Computed values

diffusion of the pair of substitutional Ru and a vacancy on Si sites along the (112)[1-10] symmetric tilt grain boundary in C11b WSi2 by PBEsol (remark: not checked against measurements) -> segregation energy from the same defect in bulk WSi2 (negative if bound) -2.75 eV